{"compound": "Hf2ZrPt4Sb4", "space_group": "#121", "system": "hole trapped by its own lattice distortion", "method": "r2SCAN", "remark": "no self-trapped carrier was found", "energy gain upon self-trapping [eV]": 0.00}
{"compound": "AgMg2InS4", "space_group": "#121", "system": "fluorine incorporated on the sulfur sublattice", "method": "HSE06", "remark": "further charges may be stable", "(1-/1+) transition level above the valence band [eV]": 1.98, "(1-/1+) transition level below the conduction band [eV]": 0.84}